HSE run on Mg₂CuGaSe₄ (No. 82), pressure: 6 GPa finished: a-axis length = 5.626 angstrom, cell parameter along the c axis = 11.20 angstrom, mass density = 4.663 g/cm3, mean nearest-neighbour (NN) spacing = 2.402 angstrom
HSE run on SrGaTaO₅ (No. 15), uniaxial strain ε = -1.5% along [010] finished: a-axis length = 7.001 angstrom, b = 9.105 angstrom, cell parameter along the c axis = 7.541 angstrom, mass density = 6.356 g/cm3, mean nearest-neighbour (NN) spacing = 1.947 angstrom, shortest bond length from Ga to its first coordination sphere = 1.839 angstrom
r²SCAN run on TaN (No. 189), uniaxial strain ε = +3% along [1-100] finished: a-axis length = 5.314 angstrom, cell parameter along the c axis = 2.901 angstrom, mass density = 13.97 g/cm3, mean nearest-neighbour (NN) spacing = 2.089 angstrom, shortest bond length from Ta to its first coordination sphere = 2.038 angstrom, largest Ta–ligand distance in the first coordination shell = 2.188 angstrom [experiment: unstrained TaN (hexagonal, P-62m): density 14.1 g/cm³ (directly measured, not X-ray density); unstrained TaN (ε, hexagonal, P-62m): a = 5.191, c = 2.906 Å]
r2SCAN+rVV10 run on CaPb2Br6 (R-3m) finished: a-axis length = 4.336 angstrom, cell parameter along the c axis = 56.61 angstrom, mass density = 5.048 g/cm3, mean nearest-neighbour (NN) spacing = 2.995 angstrom
r²SCAN run on W₂Mo₂CrN₅ (No. 156), uniaxial strain ε = -0.75% along [0001] finished: a-axis length = 2.848 angstrom, cell parameter along the c axis = 13.93 angstrom, mass density = 11.57 g/cm3, mean nearest-neighbour (NN) spacing = 2.134 angstrom, shortest bond length from N to its first coordination sphere = 2.063 angstrom, largest N–ligand distance in the first coordination shell = 2.219 angstrom
r²SCAN run on Sn₂GeSeTe₂ (No. 156), biaxially strained by -1% in the (0001) plane finished: a-axis length = 4.255 angstrom, cell parameter along the c axis = 22.55 angstrom, mass density = 6.052 g/cm3, mean nearest-neighbour (NN) spacing = 2.893 angstrom, shortest bond length from Ge to its first coordination sphere = 2.848 angstrom, largest Ge–ligand distance in the first coordination shell = 3.234 angstrom
r²SCAN run on Mo₂Co₃Al (No. 65) finished: a-axis length = 4.198 angstrom, b = 13.01 angstrom, cell parameter along the c axis = 2.701 angstrom, mass density = 8.905 g/cm3, mean nearest-neighbour (NN) spacing = 2.426 angstrom, shortest bond length from Al to its first coordination sphere = 2.329 angstrom
r²SCAN run on FeGe2 (I4/mcm), +0.75% uniaxial strain along [001] finished: a-axis length = 5.913 angstrom, cell parameter along the c axis = 4.946 angstrom, mass density = 7.725 g/cm3, mean nearest-neighbour (NN) spacing = 2.528 angstrom, shortest bond length from Fe to its first coordination sphere = 2.473 angstrom, largest Fe–ligand distance in the first coordination shell = 2.556 angstrom [experiment: unstrained FeGe2 (CuAl2 type, I4/mcm): a = 5.909, c = 4.955 Å (neutron diffraction); unstrained FeGe2 (tetragonal, I4/mcm): density 7.7 g/cm³]